Simulation summary

We ran rSCAN on V3Pb (P63/mmc) (in the unit cell of V3Sn) and found that its density of states N(E) averaged over approximately EF ± 0.2 eV is 1.172 states/eV per atom.